First-principles data

Calculations on sulfur replacing oxygen (S_{O}) in rock-salt MgO (neutral charge state) with DFT (PBEsol) yield a S–Mg interatomic distance (6 closest Mg neighbours) of 2.26 Å and a spring constant along the S–Mg axis for each of the 6 nearest Mg atoms of 8.3 eV/Å².